PET-OMAD-S (machine-learned potential) run on trigonal Mg3SeTe2 [No. 156] finished: lowest ω_opt(Γ) (< 0 if imaginary) = 30.93 cm⁻¹
DFT (PBE) run on monoclinic tungsten dioxide [No. 14], on the lattice of TiO2 finished: lowest ω_opt(Γ) (< 0 if imaginary) = -366.1 cm⁻¹
DFT (PBEsol) run on Li2MgSn [Fm-3m], on the lattice of Li2MgPb finished: lowest ω_opt(Γ) (< 0 if imaginary) = 137.6 cm⁻¹
CHGNet 0.3.0 (machine-learned potential) run on SbTaO4 [Cmmm] finished: lowest ω_opt(Γ) (< 0 if imaginary) = -55.00 cm⁻¹
PET-MAD-S 1.6 (machine-learned potential) run on trigonal copper indium diselenide [No. 156] finished: lowest ω_opt(Γ) (< 0 if imaginary) = 33.11 cm⁻¹
DFT-LDA run on gamma-indium monoselenide, -1% uniaxial strain along [0001] finished: lowest ω_opt(Γ) (< 0 if imaginary) = 39.60 cm⁻¹
PET-MAD-S 1.6+D3(BJ) (machine-learned potential) run on orthorhombic ordered W0.5Mo0.5S0.5Se1.5 [No. 31] finished: lowest ω_opt(Γ) (< 0 if imaginary) = 21.49 cm⁻¹
SevenNet-0 (machine-learned potential) run on TiSe2O6 [P21/c], +1.5% biaxial strain in the (100) plane finished: lowest ω_opt(Γ) (< 0 if imaginary) = 28.22 cm⁻¹